Calculated properties

1. adlayer of atomic Al on Al-terminated D023-ZrAl3(110), 1.47 nm² of surface per periodic cell: rev-vdW-DF2 (remark: not checked against measurements) mean formation energy per adsorbate (0.7 per nm², against Al(s)) 0.01 eV, mean formation energy per adsorbate (2.0 per nm², against Al(s)) 0.01 eV, mean formation energy per adsorbate (16.3 per nm², against Al(s)) -0.01 eV
2. gaseous Me2SO, name: dimethyl sulfoxide: G0W0@ωB97X-D3(BJ)//ωB97X-D3(BJ) binding energy of occupied level 7 (counted from the highest, with levels of like energy grouped) 15.9 eV, binding energy of occupied level 8 (counted from the highest, with levels of like energy grouped) 16.3 eV, binding energy of occupied level 9 (counted from the highest, with levels of like energy grouped) 19.9 eV
3. clean Ir(111) single-crystal surface, ordered monolayer of the alkyne C8H6 (R-C≡CH → RCC* + ½ H2, R = phenyl), packing density 5.24 molecules/nm², 2 per supercell: rev-vdW-DF2 (remark: this kind of calculation missed its lab check) monolayer thickness (from the uncoated surface's top atom to the molecules', not counting H) 6.1 Å
4. the gas-phase silylation CuI + SiHCl3 → Cu(SiCl3) + HI: ωB97X-D3(BJ) Cu-Si distance (new bond in the first product) 2.23 Å, Cu-Si Mayer bond order (new bond in the first product) 1.04, Hirshfeld charge on the Cu in the first product 0.30 e, H-I distance (new bond in the second product) 1.61 Å, H-I Mayer bond order (new bond in the second product) 0.99
5. gas-phase dissociation Pt(vtms)(CO)2 → Pt(CO)2 + SiMe3(vinyl), vtms: vinyltrimethylsilane: PBE0-D3(BJ)//ωB97X-D3(BJ) (remark: not checked against measurements) bond dissociation energy at 0 K 1.40 eV
6. bare (001) surface of C54-TiSi$_2$, C atom (in C6O5W; bonded to O and W; C-O 1.15 Å, C-W 2.00 Å; one of 2 alike) of reacted W(CO)6 (split into C6O5W (on Si and Ti) and O (on Si and Ti)), surface coverage 0.64 nm⁻²: PBEsol ΔSCF on r²SCAN+rVV10 geometries (remark: its lab check passed, but had no case like this; the thin slab distorts; the surface is metastable, as it has a lower form; other products may be lower; a charge-transfer final state, so the main line may lie higher) core-level C 1s binding energy (from the Fermi level, calibrated to one measured line) 286.20 eV
7. reaction Ti(CH3)Cl3* → TiCl3* + CH3* on Al-terminated γ-TiAl(110) precovered with 3.7 CH3CH(CH2)CH3 per nm², 1.37 nm² of surface per periodic cell: r²SCAN+rVV10//rev-vdW-DF2 (remark: the same calculation in rev-vdW-DF2 missed its lab check on clean surfaces' barriers; the layer rearranges into a higher form than its reference, and a lower one may exist; the saddle has no imaginary mode on a rigid slab; may include a further rebuilding of the surface; the slab's lower magnetic state isn't used) activation barrier from the adsorbed reactant 0.73 eV
8. the gas-phase protolysis SiCl(CH3)3 + CH3SH → Si(CH3)3(SCH3) + HCl: ωB97X-D3(BJ) activation entropy at 298 K and 1 bar (from separated reactants, singlet path) -168.5 J/(mol K), zero-point contribution to the activation enthalpy (from separated reactants, singlet path) 6.0 kJ/mol
9. wurtzite ZnO, Ag$_{Zn}$–In$_{Zn}$ pair, charge +1, spin 1/2, about C1 symmetry, nucleus: Zn with 4 O at 1.96 to 1.99 Å, 3.06 Å from the atom with the most spin: DD-PBE0 on HSE06 geometries (remark: the isotropic part lacks core polarization) isotropic ⁶⁷Zn hyperfine coupling a -5.71 MHz, axial ⁶⁷Zn hyperfine coupling b (A∥ = a + 2b) 0.78 MHz
10. the reaction NbBr5* → NbBr4* + Br* on Si-terminated NbSi2(10-12) precovered with 9.8 H per nm², 1.53 nm² cell: harmonic transition-state theory on optB88-vdW//rev-vdW-DF2 (remark: the same calculation in rev-vdW-DF2 missed its lab check on clean surfaces' barriers; the surface itself rearranges; the layer rearranges into a higher form than its reference, and a lower one may exist; may be too fast, as any rise to the separated fragments isn't counted) log10 of the reaction probability per collision from the gas (300 °C, if the layer doesn't block it) 0.0
11. h-BN [P6$_3$/mmc, hexagonal], B$_{N}$–O$_{N}$ pair, at the measured lattice, charge +1, atom: N with 3 B at 1.41 to 1.47 Å, 2.5 Å from the defect: r²SCAN ΔSCF (remark: such values missed their lab check) core-level N 1s binding-energy shift (relative to the perfect crystal) 1.35 eV, initial-state part of the N 1s shift (relative to the perfect crystal) 1.34 eV, final-state (screening) part of the N 1s shift (relative to the perfect crystal) 0.01 eV
12. (2×1)-reconstructed bare diamond(100) surface with unbuckled dimers, C atom (in C2H6ClSi; bonded to 3 H and Si; one of 2 alike) of reacted SiMe3Cl (split into C2H6ClSi (on C) and CH3 (on C)), surface coverage 0.99 nm⁻²: PBEsol ΔSCF on r²SCAN+rVV10 geometries (remark: its lab check passed, but had no case like this; other products may be lower) core-level C 1s binding energy (from the vacuum level of the adsorbate-free surface, calibrated to one measured line) 289.46 eV, core-level C 1s binding-energy shift (relative to the substrate's own line) -1.60 eV
13. gaseous Cr(CO)4(NH3), name: amminetetracarbonylchromium: PBE0-D3(BJ)//ωB97X-D3(BJ) (remark: not checked against measurements; the double hybrid and the other functionals disagree) vertical ionization energy 7.36 eV
14. hydroxylated (001) surface of monoclinic HfO$_2$ with 7.6 bridging OH groups per nm², Cl atom (bonded to Hf of the surface; accepting an H bond from O) of reacted AlCl3 (split into AlCl2 (on Hf and O) and Cl (on Hf)), surface coverage 0.95 nm⁻²: PBEsol ΔSCF on r²SCAN+rVV10 geometries (remark: not checked against measurements; other products may be lower) core-level Cl 2p3/2 binding-energy shift (relative to Cl bonded to Al in gaseous AlCl3) -3.71 eV
15. the aqueous equilibrium [Ir(H2O)6]³⁺ + CH2N5⁻ ⇌ [Ir(CH3N5)(OH)(H2O)4]²⁺ + H2O, ligand, in any protonation state: 5-aminotetrazolate: LC-ωPBE-D3(BJ)/SMD//B3LYP-D4 with no outer waters (remark: the same calculation in ωB97M-V/SMD missed its lab check; the method's mean absolute error on like measurements is 10.4 log units) log10 of the binding constant at 25 °C 23.6
16. OsSi [Pm$\bar{3}$m, cubic], freestanding 0.44 nm thick membrane with (100) surface orientation, made, 3-layer slab, Si-terminated on both sides: RPBE on rescaled r²SCAN geometries (remark: not checked against measurements) excess energy over the bulk crystal (0 K, surplus atoms referred to diamond Si) 0.584 eV/atom, excess energy per nominal surface area (0 K, surplus atoms referred to diamond Si) 1.59 J/m²